formula  symmetry  case  functional  total-energy difference E − E(ordered I212121) [meV atom⁻¹]
monoclinic AgAlSTe  Cc  P1 chemical order, 67% hetero-pairs  SevenNet-l3i5 (machine-learned potential)  -8.446